Calculated properties

Calculations on S substituting for N in wurtzite GaN (P63mc) (on 1 of 18 sublattice sites) with r2SCAN (remark: doubtful: it includes the strain energy of another functional's geometry) yield a substitution energy E_sub of 2.37 eV.
Calculations on Te substituting for Se in sulvanite Cu3NbSe4 (P-43m) (on 1 of 16 sublattice sites) with BLYP (remark: doubtful: it includes the strain energy of another functional's geometry) yield a substitution energy E_sub of 0.50 eV.
With vdW-DF-C09, we obtain for Bi substituting for Ni in gamma-Ni2SiO4 (on 1 of 8 sublattice sites) (remark: doubtful: it includes the strain energy of another functional's geometry) a substitution energy E_sub of 1.92 eV.
With PET-OMAD-S (machine-learned potential), we obtain for In substituting for Cd (site 3 of 3) in ordered Cd0.5Zn0.5Te (P3m1) (on 1 of 9 sublattice sites) a substitution energy E_sub of 0.42 eV.